DFT results

formula; symmetry; method; result
Zr4MnCu; P4/mcc; DFT-r2SCAN; "mean Zr Bader volume 19.4 Å³; mean Mn Bader volume 20.1 Å³; mean Cu Bader volume 19.2 Å³"
C₁₂H₁₀Br₂N₂Zn; P1̄; r2SCAN+rVV10; "stiffness coefficient c11 17.6 GPa; stiffness coefficient c12 10.9 GPa; stiffness coefficient c13 12.3 GPa; stiffness coefficient c22 17.5 GPa; stiffness coefficient c23 10.6 GPa; stiffness coefficient c33 18.1 GPa"